## Ag3PdF8 (R-3m), (01-12) surface, ending in F over 2 F
r²SCAN results
work function φ: 8.22 eV

## MgCu2-type LuAl2, (110) surface plane, Al-terminated, with LuAl beneath
r²SCAN results
work function φ: 4.39 eV